CaBe(CO3)2 [C2/c]
functional: DFT (r2SCAN)
net magnetization: 0.00 μB/atom

Al2As2Sn [I4_1md, No. 109]
functional: r²SCAN+rVV10
net magnetization: 0.00 μB/atom

Ga2Nb3S6 [R32, No. 155]
functional: r²SCAN+rVV10
net magnetization: 0.00 μB/atom

Hf4La3N3 [P3, No. 143]
functional: DFT (r2SCAN)
net magnetization: 0.00 μB/atom

MoSe3 [P1, No. 1]
functional: r²SCAN+rVV10
net magnetization: 0.00 μB/atom

Ge3In5 [P-3m1, No. 164]
functional: DFT (PBEsol)
net magnetization: 0.00 μB/atom

Ba3WInP4 [P-1]
functional: DFT (r2SCAN)
net magnetization: 0.00 μB/atom

B2Fe [Pmmn, No. 59]
functional: DFT (r2SCAN)
net magnetization: 0.00 μB/atom

AuNbSe4 [P6_3/mmc, No. 194]
functional: r²SCAN+rVV10
net magnetization: 0.00 μB/atom

Co3Ge3Zr [R-3m, No. 166]
functional: DFT (r2SCAN)
remark: the magnetic order is undecided
net magnetization: 0.07 μB/atom

Al5N4 [P6_3mc, No. 186]
functional: DFT (r2SCAN)
net magnetization: 0.00 μB/atom

O2Sn [P-31m, No. 162]
functional: r²SCAN+U+rVV10
net magnetization: 0.00 μB/atom

alpha-As3V4
functional: DFT (r2SCAN)
net magnetization: 0.00 μB/atom

O10W2Zr3 [P2_1/c, No. 14]
functional: hybrid DFT (HSE06)
net magnetization: 0.00 μB/atom

Tm2FeC4 [Ibam]
functional: DFT (r2SCAN)
remark: 4f moments left out
net magnetization: 0.00 μB/atom

BiInNbTe5 [P-1, No. 2]
functional: r²SCAN+rVV10
remark: the magnetic order is undecided
net magnetization: 0.11 μB/atom

CrMgP [R-3m, No. 166]
functional: DFT (r2SCAN)
net magnetization: 0.00 μB/atom

CoMo2NiPt3 [Cm, No. 8]
functional: DFT (r2SCAN)
net magnetization: 0.00 μB/atom

La2Ni5Sc3 [P4/nmm, No. 129]
functional: DFT (r2SCAN)
net magnetization: 0.00 μB/atom

B3F51Fe14 [R3, No. 146]
functional: r²SCAN+U
net magnetization: 0.15 μB/atom

NdPd3H4 [Pm-3n]
functional: r²SCAN+rVV10
remark: 4f moments left out
net magnetization: 0.00 μB/atom

LaO6Sc3 [Ia-3, No. 206]
functional: DFT (r2SCAN)
net magnetization: 0.00 μB/atom

AuMn [P4/mmm, No. 123]
functional: DFT (r2SCAN)
net magnetization: 0.00 μB/atom

CaO5Ru2 [Pnma, No. 62]
functional: hybrid DFT (HSE06)
net magnetization: 0.00 μB/atom